WTiNaRb₄O₃F₉ in #6 was studied in DFT-r2SCAN, where its mass per unit volume equals 4.29 g/cc, its energy relative to competing phases equals 57 meV/atom and its cohesive energy (E_coh) equals 4.81 eV per atom.
Within DFT-r2SCAN, the (110) surface of LiMgNiSb in F-43m is found to have a molecular H₂ adsorption energy (DFT, r2SCAN) of -0.35 eV.
CaPtO3 in Cmcm was studied in DFT-r2SCAN, where its shear modulus μ equals 81 GPa and its modulus of elasticity in tension equals 209 GPa.
SrBr₂ in #205 was studied in r²SCAN+rVV10, where its mass per unit volume equals 3.94 g/cc, its energy relative to competing phases equals 45 meV/atom and its cohesive energy (E_coh) equals 4.00 eV per atom. In experiments on SrBr2 (P4/n), the cohesive energy is 271.8 kcal/mol (298 K). In experiments on SrBr2 (tetragonal, P4/n), the density is 4.216 g/cm³ (298 K).
Within DFT-HSE06, Al₃DyC₃ in #62 (remark: 4f levels left out) is found to have a theoretical minimum direct energy gap of 0.85 eV and a theoretical band gap with SOC of 0.66 eV.
Within DFT-r2SCAN, A15 Nb₃Te is found to have a mass per unit volume of 9.24 g/cc, an energy relative to competing phases of 26 meV/atom, a cohesive energy (E_coh) of 5.60 eV per atom and a N(EF) of 0.50 per eV per atom.
a (022̄1)-oriented Ni₇Sc₃B₂ surface in #166 (without spin polarization) was studied in DFT-r2SCAN, where its γ_surf equals 2.19 J/m^2.
W₄Bi₂Se₅S₃Br₃Cl₃ in #143 was studied in DFT-r2SCAN, where its bulk elastic modulus equals 22 GPa.
Within DFT-r2SCAN, AcRu2Ge2 in Fddd is found to have a formation energy of -0.67 eV per atom.
Interstitial H in Pt3AgSn4 in Cmce was studied in DFT-r2SCAN, where its single-atom hydrogen binding energy in the host equals -0.73 eV, its relaxation volume Ω_rel of an interstitial hydrogen atom equals 5.1 Å3 and its net cell magnetic moment change ΔM for one added H atom equals 0.00 μ_B.
Hf₄Sc₁₀CsTe₂₄ in #12 was studied in r²SCAN+rVV10, where its net spin moment equals 0.00 Bohr magnetons per atom.
HfSr₆O₈ in #225 was studied in DFT-r2SCAN, where its formation energy equals -3.18 eV per atom.
a (010)-oriented Zn₂Ni₈N₃ surface in #65 (without spin polarization) was studied in DFT-r2SCAN, where its γ_surf equals 0.77 J/m^2.
Within r²SCAN+rVV10, a (101)-oriented CuYAs₂ surface in #129 is found to have a WF of 4.59 eV.
Ag3SiO4 in R3c was studied in DFT-r2SCAN, where its formation energy equals -1.20 eV per atom.
a (210)-oriented AlCa₃O surface in #221 was studied in DFT-r2SCAN, where its γ_surf equals 0.93 J/m^2.
Within DFT-r2SCAN, stannite-type ZnCu₂SiTe₄ is found to have a shear modulus μ of 28 GPa and a modulus of elasticity in tension of 72 GPa.
Within r²SCAN+rVV10, BiCuLiCs in #164 is found to have a formation energy of -0.27 eV per atom.
Within r²SCAN+rVV10, Li3VSe4 in I-42m is found to have a mass per unit volume of 3.43 g/cc, an energy relative to competing phases of 74 meV/atom and a cohesive energy (E_coh) of 3.63 eV per atom.
SeO₃ in #148 was studied in r²SCAN+rVV10, where its net spin moment equals 0.00 Bohr magnetons per atom.
Within r²SCAN+rVV10, AlLi₃Sb₂ in #64 is found to have a theoretical minimum direct energy gap of 1.18 eV.
Within DFT-r2SCAN, Ni₃GeSi₅ in #44 is found to have an average volume per atom of 13.4 Å^3/atom.
Within DFT-HSE06, NbCu₂LiS₄ in #144 is found to have a theoretical band-gap energy of 2.79 eV.
AlBeLuO₄ in #62 was studied in DFT-HSE06, where its theoretical minimum direct energy gap equals 6.63 eV, its theoretical band gap with SOC equals 6.60 eV, its mass per unit volume equals 6.45 g/cc and its energy relative to competing phases equals 23 meV/atom.
Within DFT-r2SCAN, SnHf₂NaB₃ in #187 is found to have a crystal elongation from the Wulff construction of 1 and a surface area fraction of the dominant form on the equilibrium crystal shape of 72 %.
Cd₅W₂V₅Ti₂ in #123 was studied in DFT-r2SCAN, where its mass per unit volume equals 9.00 g/cc, its energy relative to competing phases equals 35 meV/atom, its cohesive energy (E_coh) equals 3.87 eV per atom and its N(EF) equals 0.79 per eV per atom.
Within DFT-r2SCAN, Li11Ti24N36 in Cmm2 is found to have a mass per unit volume of 4.28 g/cc, an energy relative to competing phases of 68 meV/atom, a cohesive energy (E_coh) of 5.81 eV per atom and a N(EF) of 0.15 per eV per atom.
Within DFT-r2SCAN, SnSc₄CsO₂Te₂ in #38 is found to have a net spin moment of 0.00 Bohr magnetons per atom.
Al₈F₂₅ in #111 was studied in DFT-r2SCAN, where its mass per unit volume equals 2.57 g/cc, its energy relative to competing phases equals 19 meV/atom and its cohesive energy (E_coh) equals 5.26 eV per atom.
Within DFT-HSE06, VNa₂KO₄ in #121 is found to have a theoretical minimum direct energy gap of 5.55 eV.
Within r²SCAN+U, VIn₂O₅ in #33 (remark: the magnetic order is undecided) is found to have a maximum local magnetic moment of 0.75 μ_B, a μ0M of 0.12 T and a lowest energy among non-FM spin configurations, referenced to FM of 1 meV per magnetic atom.
Within r²SCANh, Mo₈In₁₅AgO₄₈ in #8 is found to have a theoretical band-gap energy of 1.89 eV.